| Compound | Symmetry | Case | Functional | Thermoelectric power at 600 K and a carrier density of 1e+18 cm⁻³ [μV K⁻¹] | Thermoelectric power at 600 K and a carrier density of 1e+19 cm⁻³ [μV K⁻¹] | Thermoelectric power at 600 K and a carrier density of 1e+20 cm⁻³ [μV K⁻¹] | Thermoelectric power at 600 K and a carrier density of 1e+21 cm⁻³ [μV K⁻¹] |
|---|---|---|---|---|---|---|---|
| AuLa3O6 | No. 10 | hole carriers | r2SCAN + SOC | 739 | 541 | 343 | 151 |